Formula  Symmetry  Case  Functional  Remark  Result
m-phase HfO2 (P21/c) containing lanthanum at 9.38% and vanadium at 9.38% of all cations  -  zero pressure, one Hf26La3V3O64 SQS  HSE06 on r2SCAN+rVV10 geometries  not checked against measurements; the polar phase is strongly distorted  HOMO energy relative to the polar Pca2_1 phase, anion-aligned 0.02 eV; conduction-band offset relative to the polar Pca21 phase (anion-aligned) -0.08 eV
bare wurtzite ZnO(10-10)  -  Mo atom (bonded to 2 O and 2 Cl, and to O of the surface) of intact adsorbed MoO2Cl2, coverage 0.75 per nm²  r2SCAN on r2SCAN+rVV10 geometries  partly dissociated, with a bond stretched by over 18%; at best metastable, as a reacted form is lower  initial-state Bader charge of Mo (no core hole) 2.55 e
Ge–O bond-breaking reaction Ge(OH)F2-OSiH3 + F⁻ in water (SiGe oxide cluster model)  -  associative attack at 1 molar etchant, with 3 more water molecules included explicitly  ωB97M-V/SMD//B3LYP-D4  this method missed its lab check; the change with temperature is unreliable  maximum Gibbs energy rise from the reactants or any minimum to a later transition state at 80 °C 32.5 kJ/mol; log10 of the Eyring rate constant per bond (s⁻¹) at 80 °C and 1 M etchant 8.1
a-InGaO (In:Ga = 1:1)  -  O atom (bonded to 2 In and 1 Ga; 3.77 Å from the defect) at interstitial H (charge +1; as a hydroxyl; nearest metals Ga at 2.4 Å, Ga at 2.7 Å, In at 2.8 Å, In at 2.8 Å and In at 2.8 Å)  LAK on r2SCAN geometries  such values missed their lab check; a learned potential made the glass  NQCC C_Q for ¹⁷O 4.49 MHz
a-SiO2 with 4.1 surface OH sites per nm²  -  band of the Hf-N stretch of N bonded to two C and Hf (mixed with the skeletal bend at N bonded to two C and Hf; N-C stretch of CH2 bonded to C and N; the lower in wavenumber of 2 such; 2 modes per cell) at the reacting site before the step O-H* + O-Hf(NEtMe)3* → (O)2Hf(NEtMe)2* + HNEtMe (earlier: Hf(NEtMe)4 binds at O-H and loses NEtMe as HNEtMe), 1.5 nm² supercell  DFT-PBEsol  such values missed their lab check in r2SCAN+rVV10; one small patch, and a learned potential made the glass  harmonic vibrational frequency (intensity-weighted average) 500 cm-1
TaC  Fm-3m  free-standing 2.23 nm thick (100) film, 10 atomic layers, 300 K, current along [001]  PBEsol on rescaled r2SCAN geometries  not checked against measurements  ballistic-limit G/W 25.9 G₀/nm; Sharvin conductance per unit area 0.903 ×10¹⁵ S/m²; (G_bal/A)/(G_bal/A)_bulk 0.950; (σ/τ)/(σ/τ)_bulk at equal constant τ 0.852
Cu  Fm-3m  foreign Ga atom on the (100) crystal face, substitutional Ga on a mid-terrace top-layer Cu site of unreconstructed vicinal (9 -1 1), 11.4 Å wide terraces, one Ga every 7.6 Å along the [011] step direction  DFT-PBEsol  -  height relative to the unrelaxed terrace 0.10 Å; closest Ga-Cu contact 2.50 Å
cubic Sc2O3  Ia-3  hydrogen interstitial next to a zirconium atom occupying a scandium lattice site, most stable geometry for each charge state  hybrid DFT (HSE06)  not checked against measurements  ΔE_f (q = 0) at a hydrostatic volume change ΔV/V_0 = -1.5% 69 meV; ΔE_f (q = 0) at a hydrostatic volume change ΔV/V_0 = +1.5% -66 meV; formation energy relative to the unstrained crystal at -2% biaxial strain in the (001) plane, most stable orientation, defect charge 0 115 meV; formation energy relative to the unstrained crystal at +2% biaxial strain in the (001) plane, most stable orientation, defect charge 0 -91 meV; formation enthalpy change of the defect in charge state 0 with uniaxial loading along [110] to -1% strain, preferred orientation 5 meV; formation enthalpy change of the defect in charge state 0 with uniaxial loading along [110] to +1% strain, preferred orientation -37 meV
a-In–Ga–Zn–O with cation ratio In:Ga:Zn = 1:4:1  -  In atom (bonded to 6 O; 3.01 Å from the defect) at interstitial H (charge -1; as a hydroxyl; nearest metals Ga at 2.5 Å, Zn at 2.7 Å, In at 2.7 Å, Ga at 3.0 Å and In at 3.0 Å)  DFT (r2SCAN)  such values missed their lab check, which had only other elements; a learned potential made the glass; it may ionize in a larger cell; metals trap two of the electrons, and in HSE06 such forms are almost never as stable as charge +1; includes a lasting rearrangement of the glass  C_Q (e²qQ/h) of ¹¹⁵In 243 MHz; asymmetry η_Q of the quadrupole coupling tensor 0.32
hydroxyl-covered β-Ga2O3(010) slab with 5.8 terminal and 5.8 bridging OH per nm² of surface  -  surface Ga atom (bonded to 5 O, and to F of the adsorbate; 1.9 Å below the adsorbate-free surface's top heavy atom; Ga-O 1.88 to 2.12 Å, Ga-adsorbate F 2.06 Å) beside intact adsorbed MoF6, 0.73 nm⁻² coverage  HSE06 ΔSCF on r2SCAN+rVV10 geometries  its lab check passed, but had no case like this; at best metastable, as a reacted form is lower; a bond of the surface opens  XPS chemical shift of Ga 2p3/2 from the substrate component 0.61 eV
a free-standing (-111) film of 6 cation layers cut from monoclinic (P21/c) HfO2  -  with 2 H2O taken up on each face, doped with 1 La for Hf and 1 interstitial H per 44 Å² cell, dopants in the middle layers  LDA on r2SCAN+rVV10 geometries  not checked against measurements; sensitive to the arrangement of H  vacuum-level step change abs(ΔE_vac(doped) − ΔE_vac(undoped)) 0.61 eV
a-InGaO (In:Ga = 1:2)  -  O atom (bonded to 1 In and 2 Ga; 2.91 Å from the defect) at an O vacancy holding one H (charge +1; as H on metal; the missing O was bonded to 1 In and 2 Ga; nearest metals Ga at 1.8 Å, Ga at 1.9 Å, In at 2.1 Å, Ga at 3.0 Å and Ga at 3.3 Å)  HSE06 on r2SCAN geometries  such values missed their lab check; a learned potential made the glass  NQCC C_Q for ¹⁷O 6.38 MHz
bare InAs(110) surface  -  surface In atom (bonded to 3 As, and to O of the adsorbate; 0.3 Å below the adsorbate-free surface's top heavy atom) beside the adsorbed product of the step MeOH → OMe* + H* (MeOH dissociates at a bond to H), 0.64 nm⁻² coverage  r2SCAN ΔSCF on r2SCAN+rVV10 geometries  its lab check passed, but had no case like this; the product may have lower forms  XPS chemical shift of In 3d5/2 from the substrate component -0.25 eV; initial-state contribution to the In 3d5/2 core-level shift relative to the substrate peak -0.59 eV; core-hole screening contribution to the In 3d5/2 BE shift relative to the substrate signal 0.34 eV
a bilayer of WSSe (S-W-Se from the bottom) on WSSe (Se-W-S from the bottom) in AbA BcB stacking  -  under a vertical pressure of 2 GPa, sites lettered from the bottom, anions in capitals  HSE06-D3(BJ) on r2SCAN+rVV10 geometries  not checked against measurements  potential step (top vacuum minus bottom vacuum) -88.0 mV
CHCHCHCHCH(ads) → CHCHCHCH(ads) + CH(ads) on Ni2Al3(10-11) with Al termination  -  -  harmonic transition-state theory on r2SCAN+rVV10//rev-vdW-DF2  the same calculation in rev-vdW-DF2 missed its lab check on barriers  log10(k_1/s⁻¹), forward step, T = 200 °C 4.3; log10(k_1/s⁻¹), forward step, T = 300 °C 5.9; log10(k_1/s⁻¹), forward step, T = 400 °C 7.1; log10 of the reverse rate constant in s⁻¹ at 300 °C, per site at unit coverages -1.4
interstitial H in amorphous In-Ga-Mg oxide (In:Ga:Mg = 1:1:1)  -  154-atom sample no. 3  DD-PBE0  a learned potential made the glass; the activation energy is too high, to judge by measurements on In-Ga-Zn oxides  effective long-range hopping barrier with the deepest site as energy zero, charge +1 1.52 eV
cubic BP  -  platinum interstitial  r2SCAN with HSE06 band edges  a lower state may be missing; a further charge may be stable  minimum stable charge state 0.00 e
interstitial Ga near the interface of amorphous Al2O3 on amorphous InGaZn4O7  -  0.2 Å into the amorphous Al2O3 from interface 1, bonded to 4 O at charge +3, bonded to 3 O + 2 Zn at charge +1  hybrid DFT (HSE06)  one site in one model; a metastable level; this method missed its lab check; includes rebonding  vertical charge transition level above the VBM of amorphous InGaZn4O7 (charge +1 → +2) 0.70 eV; reorganization energy in the final charge state, q = +1 → +2 1.30 eV; ΔQ between the relaxed geometries of charge states +2 and +1 6.4 amu^½ Å
a-In–Ga–Zn–O with cation ratio In:Ga:Zn = 2:3:1  -  In atom (with a share of the trapped electrons; neighbours O at 2.14, 2.15 and 2.17 Å; nearest metal Ga at 2.69 Å; 1.69 Å from the defect) at an O vacancy (charge 0; the missing O was bonded to 1 In and 2 Ga; nearest metals Ga at 1.6 Å, In at 1.7 Å, Ga at 2.8 Å, Ga at 3.2 Å and Ga at 3.6 Å)  LAK ΔSCF on r2SCAN geometries  not checked against measurements; a learned potential made the glass; includes a lasting rearrangement of the glass  E_B(In 3d) − ⟨E_B(In 3d, defect-free film)⟩ -0.29 eV
reaction Ni(CO)4* → Ni(CO)3* + CO* on Ni-terminated δ-Ni2Si(100) (axes b < a < c) precovered with 13.4 Si per nm²  -  1.05 nm² surface supercell  r2SCAN+rVV10//rev-vdW-DF2  the same calculation in rev-vdW-DF2 missed its lab check on clean surfaces' barriers  transition-state energy referenced to the vapour-phase reactant -0.85 eV
elementary step Ni(CH3N(CH3)CH2CHN(CH3)CH3)_ad → Ni_ad + CH3N(CH3)CH2CHN(CH3)CH3_ad on aluminum-terminated NiAl(100)  -  -  harmonic transition-state theory on RPBE//rev-vdW-DF2  -  log10(k_1/s⁻¹), forward step, T = 200 °C 0.6; log10(k_1/s⁻¹), forward step, T = 300 °C 2.7; log10(k_1/s⁻¹), forward step, T = 400 °C 4.2; log10 of the reverse rate constant in s⁻¹ at 300 °C, per site at unit coverages 3.6
N-on-O substitutional defect near the amorphous Al2O3/amorphous In3GaZn2O8 heterointerface  -  interface 1, depth 0.1 Å into a-In3GaZn2O8, CN(Al) = 1, CN(Ga) = 1, CN(In) = 1  hybrid DFT (HSE06)  one site in one model; the glass itself may hold the carrier; includes a wider rearrangement of the stack; an unsure charge correction; its depth differs with its charge; this method missed its lab check  (+3/-1) charge transition level above the a-In3GaZn2O8 VBM 2.08 eV; trap level (+3/-1) below E_C of a-In3GaZn2O8 0.18 eV; (+3/-1) charge transition level above the a-Al2O3 VBM 1.91 eV; trap level (+3/-1) below E_C of a-Al2O3 3.53 eV
the reaction RuCp2* → Ru(Cp)* + (Cp)* on Al-terminated RuAl(100) precovered with 3.1 CH3CH(CH2)CH3 per nm²  -  1.61 nm² cell  rev-vdW-DF2  this method missed its lab check on clean surfaces' barriers; DFT didn't follow the whole path; the clean surface's value is doubtful  change in transition-state energy from the clean surface, with both energies relative to the gas 1.02 eV
interfacial W in the coincidence cell of Cu(111) on Ta-terminated trigonal Ta2N(0001)  -  A = 0.72 nm² per solute, coincidence lattice of 13:9 surface meshes, azimuthal rotation 13.9°, Ta2N strained by -1.2% and -1.2%  DFT (r2SCAN)  not checked against measurements; an idealized interface, with no sites tried inside the Ta2N; the conductor would break within itself first  ΔE_seg^s, bulk Cu substitutional site → Ta2N fracture surface (negative if segregation is favored) -0.48 eV
a-GaZnO (Ga:Zn = 2:1)  -  Ga atom (with a share of the trapped electrons; neighbours O at 1.90, 1.92 and 1.97 Å; nearest metal Ga at 2.52 Å; 4.04 Å from the defect) at interstitial H (charge -1; as a hydroxyl; nearest metals Zn at 2.3 Å, Ga at 2.5 Å, Ga at 3.1 Å, Zn at 3.4 Å and Ga at 3.4 Å)  HSE06 on r2SCAN geometries  such values missed their lab check; a learned potential made the glass; metals trap two of the electrons; the sign means little, as η is near 1  nuclear quadrupole coupling constant C_Q of ⁷¹Ga 32.7 MHz; asymmetry η_Q of the quadrupole coupling tensor 0.93
Pt(111)/Pca2_1-Hf0.5Zr0.5O2(111)/Pt(111) junction in short circuit  -  6 cation planes thick, ordered alloy, fcc Pt strained to fit the film, abrupt single-domain model, polarization counted from cubic fluorite, with 1/2 O removed and 1/2 N added for each outermost cation at its top interface, polarized toward the top interface, at the interface that the polarization points toward  r2SCAN+rVV10  not checked against measurements; an electrode reconstructed  film–electrode spacing, measured from the outermost cations to the first electrode plane 2.70 Å; first-layer buckling of the electrode 0.27 Å; electrode Bader charge (half nearest the interface) -0.79 e/nm²; Bader atomic charge averaged over the film's outermost N atoms -1.25 e; Bader atomic charge averaged over the film's outermost O atoms -1.27 e; greatest out-of-plane protrusion of the film's N atoms past its interfacial cation layer 1.40 Å
4H-SiC  -  hydrogen interstitial next to a vacancy on the carbon sublattice, quasi-cubic C site, spin moment 0 μB in charge state +1 and 1 μB in charge state 0  HSE06 + one-dimensional multiphonon theory  other routes probably dominate; such values missed their lab check badly, and real capture can be far faster  σ_p (direct multiphonon, 300 K, q = 0) 1.7e-23 cm²; σ_p (direct multiphonon, 150 K, q = 0) 7.5e-24 cm²; σ_p (direct multiphonon, 450 K, q = 0) 6.9e-23 cm²; hole capture coefficient C_p at 300 K by direct multiphonon capture, initial charge state 0 1.6e-16 cm³/s; local Arrhenius activation energy of the cross-section for capturing a hole at charge 0, near 300 K 0.07 eV
indium interstitial near the heterointerface of an amorphous HfO2 film on amorphous InGaZn4O7  -  6.0 Å into the amorphous HfO2 from interface 1, bonded to 6 O at charge +3, bonded to 1 Hf + 3 O at charge +1  TASK  one site in one model; shallow levels aren't counted  Fermi-level-independent charge state in the band gap of amorphous InGaZn4O7 3 e
Ru(acac)3 adsorbed on Ru(0001) precovered with 5.0 CH3 per nm²  -  1.59 nm² cell, acac: acetylacetonate  RPBE//rev-vdW-DF2  the same calculation in rev-vdW-DF2 missed its lab check on clean surfaces  energy of adsorption (negative = exothermic) 3.17 eV; coverage-induced change in adsorption energy from the clean surface (positive if weaker) 2.12 eV
a-InGaO (In:Ga = 3:1)  -  In atom (bonded to 5 O; 2.52 Å from the defect) at interstitial H (charge -1; as a hydroxyl; nearest metals In at 2.5 Å, In at 2.5 Å, In at 2.8 Å, In at 3.0 Å and In at 3.3 Å)  HSE06 on r2SCAN geometries  such values missed their lab check, which had only other elements; a learned potential made the glass; it may ionize in a larger cell; metals trap two of the electrons, and in HSE06 such forms are almost never as stable as charge +1; includes a lasting rearrangement of the glass  C_Q (e²qQ/h) of ¹¹⁵In 189 MHz
rocksalt PbSe  Fm-3m  chromium interstitial  DD-RSH-CAM  a lower state may be missing; spin-orbit coupling matters here, and is left out; less sure for a partly filled d or f shell; a charge may not be stable; this method missed its lab check  (+/2+) thermodynamic transition level above the valence band edge 0.24 eV; (+/2+) thermodynamic transition level below the conduction band edge 0.29 eV
transition state in the aqueous cleavage of the Si-Si bond of SiH(SiH3)2-SiH3 (a cluster model of silicon) by water  -  2 further explicit waters, in pure water, direct path with no adduct; at this point: Si-O forms, Si-Si breaks and H transfer  ωB97M-V/SMD//B3LYP-D4  -  WBI of the Si–Si bond to the leaving group 0.26; net atomic charge of the silicon centre from intrinsic atomic orbitals 0.58 e; IAO-derived partial atomic charge on the Si being displaced -0.18 e; Wiberg bond index of the forming Si–O bond 0.64